With SG4, we obtain for Ag2MgSiTe4 in I-42m, No. 121 (ε_biax = -3% in the (100) plane) a cell volume per atom of 29.7 Å³/atom.